Formula	Space group	Case	Functional	Remark	Result
DyFeB4	Cmmm	-	r2SCAN meta-GGA	-	lowest plasma frequency of any direction 2.47 eV; highest plasma frequency of any direction 3.07 eV; plasma frequency along a 3.01 eV; plasma frequency along b 2.47 eV; plasma frequency along c 3.07 eV; root-mean-square Fermi velocity 4.07 10⁵ m/s
orthorhombic Ba2SiO4	Pnma	temperature: 300	HSE06 hybrid DFT	-	lattice thermal conductivity along c at 300 K by the Boltzmann equation in HSE06 0.77 W/(m K)
KYCu2P2	P-3m1	-	r2SCAN+rVV10	-	shear modulus 44 GPa; Young's modulus 107 GPa
Ti3C2H	P-3m1, no. 164	-	r2SCAN meta-GGA	the magnetic order is undecided	largest atomic moment 0.19 μB; magnetisation 0.00 T; size of the spin polarisation at Fermi level 0.00 %; lead of parallel spins over the best other order -3 meV per magnetic atom
Ti4ZnB6	Cmmm	-	phonons alone in r2SCAN, at 300 K	-	mean free path of electrons at 300 K in r2SCAN 13.6 nm
PbHfSiO5	P-1, no. 2	-	r2SCAN meta-GGA	-	bulk modulus 91 GPa
LiPa2Os4Sn	P4/mmm, no. 123	-	r2SCAN meta-GGA	-	bulk modulus 184 GPa
NaYSnTe3	C2/m, no. 12	temperature: 600, bands: hse06, carriers: holes, doping: 19	phonons at Γ and the response to a field (r2SCAN+rVV10)	-	polar phonon's effective energy 13 meV
AlGeO2N	Cc	(001) surface	r2SCAN meta-GGA	-	surface energy 1.74 J/m2
AgBe2AlO4	P-3m1, no. 164	-	HSE06 hybrid DFT	-	calculated band gap 3.36 eV
NaHg2InTe4	I-4, no. 82	-	HSE06 hybrid DFT	-	calculated least direct gap 0.88 eV
LuCu	Pm-3m	-	DFT (PBEsol)	-	shear modulus 47 GPa; Young's modulus 119 GPa